Simulation summary

When the reaction O-H* + O-SiF3* → (O)2SiF2* + HF (later ligand exchange; following O-H* + SiF4 → O-SiF3* + HF; the grafted Si is bonded to one O of the surface) on amorphous SiO₂ with 4.1 OH/nm² (surface supercell of 1.45 nm²) is calculated with ωB97M-V//r2SCAN+rVV10 (remark: not checked against measurements; one patch of a glass that a learned potential made), the reaction energy (to the separated products) is 0.75 eV, the reaction energy (to the adsorbed products, before desorption) is 0.39 eV and the desorption energy of the gaseous product is 0.36 eV.
When the ligand transfer O* + SOBr2 → O-SOBr* + Br*, which hands Br to a top Zn atom (originally bonded to 3 O) on bare wz-ZnO(10-10) (cell area 1.34 nm²) is calculated with rev-vdW-DF2//r2SCAN+rVV10 (remark: not checked against measurements), the reaction energy (from the separated reactants to the product, at the best site found) is -2.72 eV.